DFT results

HCOO/Ru(101̄5) adsorption system by rev-vdW-DF2 => shortest O-Ru distance (adsorbate O, surface Ru) 2.06 Å, intra-adsorbate O–C bond length 1.27 Å, intra-adsorbate C–H bond length 1.10 Å
SiMe3(OH) adsorbed on bare RuAl(110), molecular adsorption, coverage 1.00 nm⁻² by r2SCAN+rVV10 => shortest adsorbate–surface O–Ru distance 2.27 Å, largest change in silicon-oxygen bond length on adsorption 0.033 Å, largest change in carbon-hydrogen bond length on adsorption 0.020 Å
benzaldehyde adsorbed on bare RuO2(110), molecular adsorption, coverage 0.85 nm⁻² by rev-vdW-DF2 => shortest adsorbate–surface O–Ru distance 2.12 Å